{"compound": "SiH2Cl2 adsorbate on the clean (0001) surface of rhenium", "system": "coverage 0.95 per nm², reacted: split into SiH2Cl (on Re) and Cl (on Re), 1 Si-Cl bond opened", "method": "r2SCAN+rVV10", "remark": "this method missed its lab check; other products may be lower", "reaction energy for chemisorption from the gas, with reaction at the surface (negative = exothermic) [eV]": -3.23}
{"compound": "hexagonal La2O3", "system": "Ge-on-La substitution complexed with a Ge-on-La substitution, charge -1, spin 1/2, about C1 symmetry, nucleus: Ge with 3 O at 1.78 to 1.82 Å, part of the defect and with the most spin", "method": "HSE", "remark": "this charge is never the stable one; the isotropic part lacks core polarization", "⁷³Ge isotropic HF parameter a [MHz]": -510, "⁷³Ge anisotropic hf coupling A_aniso (A∥ = A_iso + 2A_aniso) [MHz]": -19.8}
{"compound": "Si", "space_group": "Fd-3m", "system": "N on Si's site at the perfect screw dislocation, Burgers vector 1/2⟨110⟩, line along ⟨110⟩, core structure: glide set, reconstructed with a double period, one defect per 15.4 Å of line", "method": "dielectric-dependent r2SCAN hybrid on r2SCAN geometries", "remark": "the same calculation in r2SCAN missed its lab check; the clean core has a lower form, which was corrected for", "defect–dislocation binding energy for q = 0, positive for attraction [eV]": 1.59}
{"compound": "4H-SiC", "space_group": "P63mc", "system": "P on C's site next to Sc on Si's site, 4H polytype, charge +1, spin 1/2, on the quasi-cubic site of C and the quasi-cubic site of Si, about Cs symmetry, nucleus: Si with 4 C at 1.87 to 1.89 Å, 4.48 Å from the atom with the most spin, mean of 2 alike", "method": "HSE", "spin density integrated over the atom's Voronoi cell [electrons]": 0.011, "atomic s spin population ρs (PAW sphere) [electrons]": 0.001, "p-orbital spin population in the atom's PAW sphere [electrons]": 0.006, "integrated d spin density inside the atomic PAW sphere [electrons]": 0.002}
{"compound": "non-crystalline In–Ga–Zn oxide with [In]:[Ga]:[Zn] = 1:1:4", "system": "Zn atom (bonded to 4 O; 3.73 Å from the defect) at interstitial H (charge -1; as a hydroxyl; nearest metals Zn at 2.3 Å, Zn at 2.5 Å, Zn at 2.5 Å, Zn at 2.6 Å and Ga at 2.9 Å)", "method": "r²SCAN", "remark": "such values missed their lab check; a learned potential made the glass; it may ionize in a larger cell; metals trap two of the electrons, and in HSE06 such forms are almost never as stable as charge +1; includes a lasting rearrangement of the glass", "⁶⁷Zn NMR quadrupolar coupling parameter C_Q [MHz]": 31.8, "electric field gradient asymmetry parameter": 0.82}
{"compound": "reaction Ru(cod)(CO)3* + O* → Ru(CO)3* + cyclo[CH(O)CH2CH2CHCHCH2CH2CH]* on Ru(0001) precovered with 7.5 O per nm²", "system": "1.59 nm² cell, cod: 1,5-cyclooctadiene", "method": "RPBE//rev-vdW-DF2", "remark": "the barrier may be far too high, as the path may not begin at the reactant's lowest pose; the path's real top is probably higher; only an estimate, as no saddle converged; the clean surface's cell may differ in width; the clean surface's value is doubtful", "change in transition-state energy from the clean surface, with both energies relative to the gas [eV]": 1.44}
{"compound": "2 F added to a regular Si-Si bond near the interface of SiO2 on Si-strained Si0.75Ge0.25(001)", "system": "at a depth of 1.5 Å in the Si0.75Ge0.25 from interface 1", "method": "HSE", "remark": "one site in one model; this method missed its lab check", "isotropic HFCC (73Ge) of the atom with the largest spin population, charge state +1 [MHz]": -104.9}
{"compound": "amorphous Ga2O3 with one O atom replaced by Cl", "system": "at the oxygen site whose three bonds to gallium measured 1.81, 1.87 and 1.92 Å before defect formation", "method": "HSE06 (relaxed in HSE06)", "remark": "a learned potential made the glass; not checked against measurements; one site in one model", "Fermi level, counted upwards from the conduction band minimum, at which the ion takes two electrons and parts into a neutral O vacancy and a distant ion (charge +1) [eV]": -0.71}